We ran r2SCAN on PdRhTe in P21/m and found that its plasma frequency ω_p is 4.07 eV, its v_F,rms is 4.31 ×10⁵ m/s, its ρλ is 14.3 ×10⁻¹⁶ Ω m², its lowest plasma frequency ω_p is 3.06 eV, its maximum plasma frequency is 4.99 eV and its ρλ product along the best axis is 10.2 ×10⁻¹⁶ Ω m². When Mg2VO3 in Immm is calculated with r²SCAN+U shifted to the HSE06 gap, the refractive index at 589 nm for light polarized along a is 1.97, the real part of the refractive index for E ∥ b at 589 nm is 1.93 and the n (E ∥ c, λ = 589 nm) is 1.88. When C8H13NO3S in P21 is calculated with r²SCAN+rVV10, the elastic stiffness constant C11 is 21.5 GPa, the elastic stiffness constant C12 is 12.7 GPa, the elastic stiffness constant C13 is 4.0 GPa, the elastic stiffness constant C22 is 18.8 GPa, the elastic stiffness constant C23 is 7.8 GPa and the elastic stiffness constant C33 is 36.2 GPa. We ran HSE06 on F4OOs in P21/c and found that its computed direct band gap is 2.56 eV, its computed band-gap energy (incl. SOC) is 2.61 eV and its computed minimum direct band gap with spin-orbit coupling is 2.61 eV. We ran HSE06 on Na2NdPmTe4 in P2/m (remark: 4f levels left out) and found that its computed bandgap energy is 1.71 eV. We ran r2SCAN on MgTb2 in I4/mmm and found that its elastic stiffness constant C11 is 65.0 GPa, its elastic stiffness constant C12 is 22.1 GPa, its elastic stiffness constant C13 is 32.9 GPa, its elastic stiffness constant C33 is 39.9 GPa, its elastic stiffness constant C44 is 39.7 GPa and its elastic stiffness constant C66 is 31.3 GPa. We ran HSE06 on KLiNaPS4 in I-4 and found that its computed bandgap energy is 3.81 eV. When CaSc2Cu4Si4 in Immm is calculated with r2SCAN, the reflectance at 450 nm is 49 %, the reflectance at 550 nm is 50 %, the reflectance at 633 nm is 48 % and the reflectance at 650 nm is 48 %. We ran r2SCAN on Fe3PdP8 in P2/m and found that its volume is 13.4 Å3/atom. We ran r2SCAN on AlCuLa4 in P21/m and found that its reflectance at 450 nm is 60 %, its reflectance at 550 nm is 67 %, its reflectance at 633 nm is 66 % and its reflectance at 650 nm is 66 %. When Ag2Ca5N2 in C2/m is calculated with r²SCAN+rVV10, the average Bader volume per Ca atom is 17.4 Å^3, the average Bader volume per Ag atom is 43.1 Å^3 and the average Bader volume per N atom is 25.2 Å^3. We ran r²SCAN+rVV10 on Bi3AlS6 in Cmc21 and found that its main component V_zz of the EFG tensor at Al is -1.24 ×10²¹ V/m², its η_Q(Al) is 0.04, its Al NQCC (absolute value) is 4.40 MHz and its highest zero-field quadrupole resonance frequency of the Al nuclei is 1.32 MHz. We ran r²SCAN+U on AgF6Li2Ni in P1 and found that its VBM offset between the two spin channels is 0.28 eV and its spin splitting between the conduction band edges is 3.87 eV. When MgZnMnF6 in P-31c is calculated with r²SCAN+U, the first-order pressure coefficient of the electronic gap is -17.3 meV/GPa, the computed volume deformation potential of the band gap a_V is 1.63 eV, the computed direct band gap deformation potential ∂E_g,dir/∂ln V is 1.63 eV, the d ln M/d ln V is 0.00 and the bulk modulus −V(∂P/∂V) is 94.6 GPa. We ran r2SCAN on IrMgZn in Imma and found that its ρ × λ (worst axis) is 29.6 ×10⁻¹⁶ Ω m². When Si4TaV in P2 is calculated with r2SCAN, the electronic DOS at the Fermi energy is 0.41 per eV per atom. We ran r²SCAN+U on CsEuFeO3 in Cmcm and found that its n(Cs 5p) per atom summed over filled states is 5.9, its occupied Cs 5p band center relative to the Fermi level is -10.02 eV, its n(Eu 5d) per atom summed over filled states is 1.1, its occupied Eu 5d band center relative to the Fermi level is -4.60 eV, its n(Eu 4f) per atom summed over filled states is 6.6 and its occupied Eu 4f band center relative to the Fermi level is -0.45 eV. We ran r2SCAN on Ge4La2Pt3Y in P-4m2 and found that its plasma frequency ω_p is 3.38 eV, its v_F,rms is 5.03 ×10⁵ m/s, its ρλ is 23.6 ×10⁻¹⁶ Ω m², its lowest plasma frequency ω_p is 1.52 eV, its maximum plasma frequency is 3.99 eV and its ρλ product along the best axis is 17.3 ×10⁻¹⁶ Ω m². We ran r2SCAN on Ni4Sn2Sr in I4/mcm and found that its Ni NQCC (absolute value) is 6.93 MHz, its highest zero-field quadrupole resonance frequency of the Ni nuclei is 3.63 MHz, its main component V_zz of the EFG tensor at Sn is 9.99 ×10²¹ V/m² and its η_Q(Sn) is 0.63. When F8Rb3Tl3Zn in R-3m is calculated with r2SCAN, the E above hull is 71 meV per atom, the atomisation energy per atom is 3.53 eV/atom, the theoretical density is 5.56 g/cc and the ΔE_f with SOC is -2.360 eV/atom. When Au2RbSb2Sc in P-3m1 is calculated with HSE06, the computed band-gap energy (incl. SOC) is 0.00 eV. We ran r2SCAN on ordered Ta0.5Nb1.5GaB in P3m1 and found that its ε_2^inter(3 eV) is 17 and its ε_2^inter(5 eV) is 10. We ran r²SCAN shifted to the HSE06 gap+SOC on C20H26Cl6N6O4Pu in P-1 and found that its computed absorption onset relative to the band gap is 1.48 eV, its threshold energy for direct absorption of 10 per micrometer is 5.31 eV, its absorption coefficient at 589 nm from direct transitions is 0.00 per μm and its ideal solar cell efficiency η (thickness L = 0.5 μm, direct absorption) is 0.5 %. We ran r²SCAN+rVV10 on AgSb2Se3Te in R-3m and found that its ε_2^inter(3 eV) is 22 and its ε_2^inter(5 eV) is 6.0. When Cu2Pd8Si in C2/m is calculated with r2SCAN, the average Bader volume per Pd atom is 15.9 Å^3, the average Bader volume per Cu atom is 11.3 Å^3 and the average Bader volume per Si atom is 8.9 Å^3. When FeRuRh2 in P4/mmm is calculated with r2SCAN, the magnetization M is 0.00 μB per atom. We ran r2SCAN on Hf4In3N3Y2 in C2/c and found that its ρ × λ (worst axis) is 73.8 ×10⁻¹⁶ Ω m². We ran r²SCAN+rVV10 on Cs3AuSe in P21/m and found that its main component V_zz of the EFG tensor at Se is 3.17 ×10²¹ V/m² and its η_Q(Se) is 0.55. We ran r2SCAN on Ni3SiV2 in R-3m and found that its electronic DOS at the Fermi energy is 0.95 per eV per atom. When TaAsO4 in Pc is calculated with r2SCAN, the n(O 2p) per atom summed over filled states is 4.9 and the normalized first moment of the occupied O 2p projected density of states about the VBM is -3.62 eV. We ran r²SCAN+SOC on K2Cd(SeCN)4·2H2O in C2/c and found that its valence-band spin splitting is 0.00 meV, its spin-splitting coefficient α_VB is 0.00 eV Å, its spin-orbit-induced spin splitting in the conduction band is 0.00 meV and its SOC-induced spin-splitting parameter α (conduction band) is 0.00 eV Å. When CaCuSi2 in Cmcm is calculated with r2SCAN, the absorption cross section per unit volume of a small sphere in water from 400 to 700 nm is 15 μm²/μm³ and the absorption cross section per unit volume of a small sphere in water from 700 to 1350 nm is 8.0 μm²/μm³.